transition-state theory on ωB97M(2)//PBE0-D3(BJ) predicts that the gas-phase reaction SiMeCl3 + HF → SiFCl3 + CH4 (remark: not checked against measurements; the barrier from the reactants' complex may be much higher) has a log10 of the pseudo-first-order rate constant in s⁻¹ at 100 Pa of co-reactant and 200 °C of -17.1, a log10 of the pseudo-first-order rate constant in s⁻¹ at 100 Pa of co-reactant and 300 °C of -13.7 and a log10 of the pseudo-first-order rate constant in s⁻¹ at 100 Pa of co-reactant and 400 °C of -11.3.

transition-state theory on CCSD(T)//PBE0-D3(BJ) predicts that the gas-phase reaction MoCp2H2 + NH3 → MoCp2H(NH2) + H2 (remark: not checked against measurements; the barrier from the reactants' complex may be much higher) has a log10 of the pseudo-first-order rate constant in s⁻¹ at 100 Pa of co-reactant and 200 °C of -26.9, a log10 of the pseudo-first-order rate constant in s⁻¹ at 100 Pa of co-reactant and 300 °C of -21.6 and a log10 of the pseudo-first-order rate constant in s⁻¹ at 100 Pa of co-reactant and 400 °C of -17.8.

transition-state theory on ωB97M-V//PBE0-D3(BJ) gives the gas-phase reaction Co(acac)(cod) + H2 → CoH(cod) + Hacac (acac: acetylacetonato, cod: 1,5-cyclooctadiene) (remark: not checked against measurements; the saddle lies below the separated products; a ground state's spin is unsure; oxidative addition wasn't searched) a log10 of the pseudo-first-order rate constant in s⁻¹ at 100 Pa of co-reactant and 200 °C of -8.8, a log10 of the pseudo-first-order rate constant in s⁻¹ at 100 Pa of co-reactant and 300 °C of -6.6 and a log10 of the pseudo-first-order rate constant in s⁻¹ at 100 Pa of co-reactant and 400 °C of -5.1.

transition-state theory on CCSD(T)//PBE0-D3(BJ) predicts that the gas-phase reaction Ru(MeCp)(dmpd) + H2 → Ru(MeCp)H + Hdmpd (dmpd: 2,4-dimethylpentadienyl) (remark: not checked against measurements; the saddle lies below the separated products; oxidative addition wasn't searched) has a log10 of the pseudo-first-order rate constant in s⁻¹ at 100 Pa of co-reactant and 200 °C of -20.0, a log10 of the pseudo-first-order rate constant in s⁻¹ at 100 Pa of co-reactant and 300 °C of -14.4 and a log10 of the pseudo-first-order rate constant in s⁻¹ at 100 Pa of co-reactant and 400 °C of -11.7.

transition-state theory on PBE0-D3(BJ) gives the gas-phase reaction AlH3(NMe3) + H2O → AlH2(OH)(NMe3) + H2 (remark: not checked against measurements; the barrier from the reactants' complex may be much higher) a log10 of the pseudo-first-order rate constant in s⁻¹ at 100 Pa of co-reactant and 200 °C of 0.2, a log10 of the pseudo-first-order rate constant in s⁻¹ at 100 Pa of co-reactant and 300 °C of 0.7 and a log10 of the pseudo-first-order rate constant in s⁻¹ at 100 Pa of co-reactant and 400 °C of 1.0.

transition-state theory on ωB97M(2)//PBE0-D3(BJ) predicts that the gas-phase reaction RhF3 + H2 → RhHF2 + HF (remark: not checked against measurements; oxidative addition wasn't searched) has a log10 of the pseudo-first-order rate constant in s⁻¹ at 100 Pa of co-reactant and 200 °C of 0.2, a log10 of the pseudo-first-order rate constant in s⁻¹ at 100 Pa of co-reactant and 300 °C of 0.9 and a log10 of the pseudo-first-order rate constant in s⁻¹ at 100 Pa of co-reactant and 400 °C of 1.3.

transition-state theory on ωB97M(2)//PBE0-D3(BJ) gives the gas-phase reaction Ge(OtBu)4 + NH3 → Ge(NH2)(OtBu)3 + tBuOH (remark: not checked against measurements; the barrier from the reactants' complex may be much higher) a log10 of the pseudo-first-order rate constant in s⁻¹ at 100 Pa of co-reactant and 200 °C of -10.8, a log10 of the pseudo-first-order rate constant in s⁻¹ at 100 Pa of co-reactant and 300 °C of -8.4 and a log10 of the pseudo-first-order rate constant in s⁻¹ at 100 Pa of co-reactant and 400 °C of -6.8.

transition-state theory on ωB97M(2)//PBE0-D3(BJ) gives the gas-phase reaction Y(NMe2)3 + NH3 → Y(NH2)(NMe2)2 + HNMe2 (remark: not checked against measurements; the saddle lies below the separated products; the reactants first form a complex; the barrier from the reactants' complex may be much higher) a log10 of the pseudo-first-order rate constant in s⁻¹ at 100 Pa of co-reactant and 400 °C of 6.5.

transition-state theory on ωB97M(2)//PBE0-D3(BJ) predicts that the gas-phase reaction MgCp2 + NH3 → MgCp(NH2) + CpH (remark: not checked against measurements; the saddle lies below the separated products; the barrier from the reactants' complex may be much higher) has a log10 of the pseudo-first-order rate constant in s⁻¹ at 100 Pa of co-reactant and 200 °C of -5.9, a log10 of the pseudo-first-order rate constant in s⁻¹ at 100 Pa of co-reactant and 300 °C of -4.2 and a log10 of the pseudo-first-order rate constant in s⁻¹ at 100 Pa of co-reactant and 400 °C of -3.1.

transition-state theory on ωB97M-V//PBE0-D3(BJ) predicts that the gas-phase reaction B(NEtMe)3 + HF → BF(NEtMe)2 + HNEtMe (remark: not checked against measurements; the barrier from the reactants' complex may be much higher) has a log10 of the pseudo-first-order rate constant in s⁻¹ at 100 Pa of co-reactant and 200 °C of -2.1, a log10 of the pseudo-first-order rate constant in s⁻¹ at 100 Pa of co-reactant and 300 °C of -1.3 and a log10 of the pseudo-first-order rate constant in s⁻¹ at 100 Pa of co-reactant and 400 °C of -0.7.

transition-state theory on CCSD(T)//PBE0-D3(BJ) gives the gas-phase reaction Si(NMe2)4 + NH3 → Si(NH2)(NMe2)3 + HNMe2 (remark: not checked against measurements; the barrier from the reactants' complex may be much higher) a log10 of the pseudo-first-order rate constant in s⁻¹ at 100 Pa of co-reactant and 200 °C of -15.3, a log10 of the pseudo-first-order rate constant in s⁻¹ at 100 Pa of co-reactant and 300 °C of -12.3 and a log10 of the pseudo-first-order rate constant in s⁻¹ at 100 Pa of co-reactant and 400 °C of -10.1.

transition-state theory on ωB97M(2)//PBE0-D3(BJ) predicts that the gas-phase reaction Sb(OtBu)3 + H2O → Sb(OH)(OtBu)2 + tBuOH (remark: not checked against measurements; the barrier from the reactants' complex may be much higher) has a log10 of the pseudo-first-order rate constant in s⁻¹ at 100 Pa of co-reactant and 200 °C of -4.1, a log10 of the pseudo-first-order rate constant in s⁻¹ at 100 Pa of co-reactant and 300 °C of -3.1 and a log10 of the pseudo-first-order rate constant in s⁻¹ at 100 Pa of co-reactant and 400 °C of -2.4.

transition-state theory on CCSD(T)//PBE0-D3(BJ) predicts that the gas-phase reaction HfI4 + H2S → HfI3(SH) + HI (remark: not checked against measurements; the barrier from the reactants' complex may be much higher) has a log10 of the pseudo-first-order rate constant in s⁻¹ at 100 Pa of co-reactant and 200 °C of -4.9, a log10 of the pseudo-first-order rate constant in s⁻¹ at 100 Pa of co-reactant and 300 °C of -3.5 and a log10 of the pseudo-first-order rate constant in s⁻¹ at 100 Pa of co-reactant and 400 °C of -2.4.

transition-state theory on CCSD(T)//PBE0-D3(BJ) predicts that the gas-phase reaction AsMe3 + NH3 → AsMe2(NH2) + CH4 (remark: not checked against measurements; the barrier from the reactants' complex may be much higher) has a log10 of the pseudo-first-order rate constant in s⁻¹ at 100 Pa of co-reactant and 200 °C of -26.1, a log10 of the pseudo-first-order rate constant in s⁻¹ at 100 Pa of co-reactant and 300 °C of -20.9 and a log10 of the pseudo-first-order rate constant in s⁻¹ at 100 Pa of co-reactant and 400 °C of -17.3.

transition-state theory on ωB97M-V//PBE0-D3(BJ) gives the gas-phase reaction SiPh(OMe)3 + NH3 → SiPh(NH2)(OMe)2 + MeOH (remark: not checked against measurements; the barrier from the reactants' complex may be much higher) a log10 of the pseudo-first-order rate constant in s⁻¹ at 100 Pa of co-reactant and 200 °C of -12.2, a log10 of the pseudo-first-order rate constant in s⁻¹ at 100 Pa of co-reactant and 300 °C of -9.8 and a log10 of the pseudo-first-order rate constant in s⁻¹ at 100 Pa of co-reactant and 400 °C of -8.0.

transition-state theory on PBE0-D3(BJ) gives the gas-phase reaction SiH(NMe2)3 + NH3 → SiH(NH2)(NMe2)2 + HNMe2 (remark: not checked against measurements; the barrier from the reactants' complex may be much higher) a log10 of the pseudo-first-order rate constant in s⁻¹ at 100 Pa of co-reactant and 200 °C of -9.4, a log10 of the pseudo-first-order rate constant in s⁻¹ at 100 Pa of co-reactant and 300 °C of -7.5 and a log10 of the pseudo-first-order rate constant in s⁻¹ at 100 Pa of co-reactant and 400 °C of -6.2.

transition-state theory on PBE0-D3(BJ) gives the gas-phase reaction Hf(OEt)4 + H2S → Hf(OEt)3(SH) + EtOH (remark: not checked against measurements; the saddle lies below the separated products; the barrier from the reactants' complex may be much higher) a log10 of the pseudo-first-order rate constant in s⁻¹ at 100 Pa of co-reactant and 200 °C of 0.8, a log10 of the pseudo-first-order rate constant in s⁻¹ at 100 Pa of co-reactant and 300 °C of 0.8 and a log10 of the pseudo-first-order rate constant in s⁻¹ at 100 Pa of co-reactant and 400 °C of 0.9.

transition-state theory on ωB97M(2)//PBE0-D3(BJ) predicts that the gas-phase reaction AlMe2Cl + NH3 → AlMeCl(NH2) + CH4 (remark: not checked against measurements; the barrier from the reactants' complex may be much higher) has a log10 of the pseudo-first-order rate constant in s⁻¹ at 100 Pa of co-reactant and 200 °C of -0.4, a log10 of the pseudo-first-order rate constant in s⁻¹ at 100 Pa of co-reactant and 300 °C of 0.1 and a log10 of the pseudo-first-order rate constant in s⁻¹ at 100 Pa of co-reactant and 400 °C of 0.5.

transition-state theory on ωB97M(2)//PBE0-D3(BJ) predicts that the gas-phase reaction SiMe3(NC4H8) + HF → SiMe2F(NC4H8) + CH4 (NC4H8: pyrrolidino) (remark: not checked against measurements; the barrier from the reactants' complex may be much higher) has a log10 of the pseudo-first-order rate constant in s⁻¹ at 100 Pa of co-reactant and 200 °C of -12.7, a log10 of the pseudo-first-order rate constant in s⁻¹ at 100 Pa of co-reactant and 300 °C of -10.2 and a log10 of the pseudo-first-order rate constant in s⁻¹ at 100 Pa of co-reactant and 400 °C of -8.4.

transition-state theory on PBE0-D3(BJ) predicts that the gas-phase reaction MoOCl3 + NH3 → MoOCl2(NH2) + HCl (remark: not checked against measurements; the saddle lies below the separated products; the barrier from the reactants' complex may be much higher) has a log10 of the pseudo-first-order rate constant in s⁻¹ at 100 Pa of co-reactant and 200 °C of -1.7, a log10 of the pseudo-first-order rate constant in s⁻¹ at 100 Pa of co-reactant and 300 °C of -0.9 and a log10 of the pseudo-first-order rate constant in s⁻¹ at 100 Pa of co-reactant and 400 °C of -0.3.

transition-state theory on CCSD(T)//PBE0-D3(BJ) gives the gas-phase reaction AlMe2(OiPr) + H2O → AlMe2(OH) + iPrOH (remark: not checked against measurements; the saddle lies below the separated products; the reactants first form a complex; the barrier from the reactants' complex may be much higher) a log10 of the pseudo-first-order rate constant in s⁻¹ at 100 Pa of co-reactant and 300 °C of 6.5 and a log10 of the pseudo-first-order rate constant in s⁻¹ at 100 Pa of co-reactant and 400 °C of 5.9.

transition-state theory on ωB97M(2)//PBE0-D3(BJ) gives the gas-phase reaction AlH3 + HF → AlH2F + H2 (remark: not checked against measurements; the reactants first form a complex; the barrier from the reactants' complex may be much higher; at the collision or kT/h limit) a log10 of the pseudo-first-order rate constant in s⁻¹ at 100 Pa of co-reactant and 200 °C of 7.0.

transition-state theory on CCSD(T)//PBE0-D3(BJ) gives the gas-phase reaction ScMe3 + NH3 → ScMe2(NH2) + CH4 (remark: not checked against measurements; the reactants first form a complex; the barrier from the reactants' complex may be much higher; at the collision or kT/h limit) a log10 of the pseudo-first-order rate constant in s⁻¹ at 100 Pa of co-reactant and 400 °C of 6.9.

transition-state theory on CCSD(T)//PBE0-D3(BJ) predicts that the gas-phase reaction TaF5 + H2 → TaHF4 + HF (remark: not checked against measurements; the saddle lies below the separated products) has a log10 of the pseudo-first-order rate constant in s⁻¹ at 100 Pa of co-reactant and 200 °C of -13.0, a log10 of the pseudo-first-order rate constant in s⁻¹ at 100 Pa of co-reactant and 300 °C of -10.0 and a log10 of the pseudo-first-order rate constant in s⁻¹ at 100 Pa of co-reactant and 400 °C of -7.9.

transition-state theory on ωB97M(2)//PBE0-D3(BJ) gives the gas-phase reaction SiMe3(NEt2) + NH3 → SiMe2(NH2)(NEt2) + CH4 (remark: not checked against measurements; the barrier from the reactants' complex may be much higher) a log10 of the pseudo-first-order rate constant in s⁻¹ at 100 Pa of co-reactant and 200 °C of -22.6, a log10 of the pseudo-first-order rate constant in s⁻¹ at 100 Pa of co-reactant and 300 °C of -18.3 and a log10 of the pseudo-first-order rate constant in s⁻¹ at 100 Pa of co-reactant and 400 °C of -15.3.

transition-state theory on PBE0-D3(BJ) gives the gas-phase reaction ZrI4 + HF → ZrFI3 + HI (remark: not checked against measurements; the barrier from the reactants' complex may be much higher) a log10 of the pseudo-first-order rate constant in s⁻¹ at 100 Pa of co-reactant and 200 °C of 2.8, a log10 of the pseudo-first-order rate constant in s⁻¹ at 100 Pa of co-reactant and 300 °C of 3.0 and a log10 of the pseudo-first-order rate constant in s⁻¹ at 100 Pa of co-reactant and 400 °C of 3.1.

transition-state theory on ωB97M(2)//PBE0-D3(BJ) gives the gas-phase reaction ZnF2 + H2S → ZnF(SH) + HF (remark: not checked against measurements; the reactants first form a complex; the barrier from the reactants' complex may be much higher) a log10 of the pseudo-first-order rate constant in s⁻¹ at 100 Pa of co-reactant and 200 °C of 4.5, a log10 of the pseudo-first-order rate constant in s⁻¹ at 100 Pa of co-reactant and 300 °C of 4.4 and a log10 of the pseudo-first-order rate constant in s⁻¹ at 100 Pa of co-reactant and 400 °C of 4.4.

transition-state theory on PBE0-D3(BJ) gives the gas-phase reaction CrO2Cl2 + H2O → CrO2Cl(OH) + HCl (remark: not checked against measurements; the barrier from the reactants' complex may be much higher) a log10 of the pseudo-first-order rate constant in s⁻¹ at 100 Pa of co-reactant and 200 °C of -5.7, a log10 of the pseudo-first-order rate constant in s⁻¹ at 100 Pa of co-reactant and 300 °C of -4.2 and a log10 of the pseudo-first-order rate constant in s⁻¹ at 100 Pa of co-reactant and 400 °C of -3.1.

transition-state theory on r²SCAN-D4//PBE0-D3(BJ) predicts that the gas-phase reaction BiEt3 + NH3 → BiEt2(NH2) + C2H6 (remark: not checked against measurements; the barrier from the reactants' complex may be much higher) has a log10 of the pseudo-first-order rate constant in s⁻¹ at 100 Pa of co-reactant and 200 °C of -15.7, a log10 of the pseudo-first-order rate constant in s⁻¹ at 100 Pa of co-reactant and 300 °C of -12.4 and a log10 of the pseudo-first-order rate constant in s⁻¹ at 100 Pa of co-reactant and 400 °C of -10.1.

transition-state theory on ωB97M(2)//PBE0-D3(BJ) predicts that the gas-phase reaction Pd(iPr-amd)2 + H2O → Pd(OH)(iPr-amd) + HiPr-amd (iPr-amd: N,N'-diisopropylacetamidinato) (remark: not checked against measurements; the saddle lies below the separated products; the barrier from the reactants' complex may be much higher) has a log10 of the pseudo-first-order rate constant in s⁻¹ at 100 Pa of co-reactant and 200 °C of -2.6, a log10 of the pseudo-first-order rate constant in s⁻¹ at 100 Pa of co-reactant and 300 °C of -1.1 and a log10 of the pseudo-first-order rate constant in s⁻¹ at 100 Pa of co-reactant and 400 °C of -0.6.

transition-state theory on ωB97M-V//PBE0-D3(BJ) predicts that the gas-phase reaction NbBr5 + H2O → NbBr4(OH) + HBr (remark: not checked against measurements; the barrier from the reactants' complex may be much higher) has a log10 of the pseudo-first-order rate constant in s⁻¹ at 100 Pa of co-reactant and 200 °C of 0.4, a log10 of the pseudo-first-order rate constant in s⁻¹ at 100 Pa of co-reactant and 300 °C of 0.8 and a log10 of the pseudo-first-order rate constant in s⁻¹ at 100 Pa of co-reactant and 400 °C of 1.1.

transition-state theory on ωB97M-V//PBE0-D3(BJ) predicts that the gas-phase reaction PH3 + H2O → PH2(OH) + H2 (remark: not checked against measurements; the barrier from the reactants' complex may be much higher) has a log10 of the pseudo-first-order rate constant in s⁻¹ at 100 Pa of co-reactant and 200 °C of -27.0, a log10 of the pseudo-first-order rate constant in s⁻¹ at 100 Pa of co-reactant and 300 °C of -21.7 and a log10 of the pseudo-first-order rate constant in s⁻¹ at 100 Pa of co-reactant and 400 °C of -17.9.